{"compound": "monolayer AlS isostructural with GaSe, on a monolayer of polar Ga2S3 isostructural with α-In2Se3", "system": "1×1 to 1×1 matching with the polar layer strained, dipole pointing at GaSe-type AlS on the fourfold side", "method": "optB86b-vdW", "remark": "not checked against measurements; this method probably binds layers somewhat too strongly", "interlayer binding energy per unit area [meV/Å^2]": 19.75}
{"compound": "5-ML WS2 with AbA/CaC/AcA/CbC/BcB interlayer registry", "system": "registry given bottom first, anions in caps", "method": "optB86b-vdW", "remark": "not checked against measurements; this method probably binds layers somewhat too strongly", "interlayer binding energy per interface [meV/Å^2]": 25.25}